Simulation summary

Task: estimate the transition-state theory on RPBE with r2SCAN+rVV10's prefactor result for W/Mo(110) (single adatom, 3% biaxial tensile strain) (remark: not checked against measurements).
Answer: site-to-site jump frequency per path along the easiest direction at 25 °C 2.2 s⁻¹, site-to-site jump frequency per path along the easiest direction at 100 °C 520 s⁻¹, site-to-site jump frequency per path along the easiest direction at 250 °C 270000 s⁻¹ and site-to-site jump frequency per path along the easiest direction at 400 °C 8.4e+06 s⁻¹

Q: What does transition-state theory on PBEsol give for an isolated Mo adatom on Ta(110) whose top layer contains Ti at a fraction of 1/4 (remark: not checked against measurements; the added element's arrangement is assumed)?
A: The site-to-site jump frequency per path along the easiest direction at 25 °C is 3.8 s⁻¹, the site-to-site jump frequency per path along the easiest direction at 100 °C is 880 s⁻¹, the site-to-site jump frequency per path along the easiest direction at 250 °C is 440000 s⁻¹ and the site-to-site jump frequency per path along the easiest direction at 400 °C is 1.4e+07 s⁻¹.

Q: What does transition-state theory on PBEsol give for a single Cu adatom on a 1-ML pseudomorphic Co overlayer on Ru(0001) (remark: not checked against measurements; the added element's arrangement is assumed)?
A: The site-to-site jump frequency per path along the easiest direction at 25 °C is 5.3e+10 s⁻¹.

Q: What does transition-state theory on r2SCAN+rVV10 with RPBE's prefactor give for an isolated Mo adatom on Co(0001) whose top layer contains Cu at a fraction of 1/4 (remark: not checked against measurements; functionals disagree on its spin; the added element's arrangement is assumed)?
A: The site-to-site jump frequency per path along the easiest direction at 25 °C is 3800 s⁻¹, the site-to-site jump frequency per path along the easiest direction at 100 °C is 270000 s⁻¹, the site-to-site jump frequency per path along the easiest direction at 250 °C is 3.5e+07 s⁻¹ and the site-to-site jump frequency per path along the easiest direction at 400 °C is 5.1e+08 s⁻¹.